a regular Si-O bond near the interface of Si4O5N2 on Si(001), 0.7 Å into the Si from interface 1, total charge 0, reaction: Si-O + HF → Si-F + H-O by r2SCAN (remark: one path at one site in one model; not checked against measurements) => energy of the reaction-path starting point relative to the neutral site and HF at infinite separation 0.30 eV, E_TS relative to neutral site + HF(g) 0.71 eV, ΔE_FS vs. neutral site + HF(g) -0.71 eV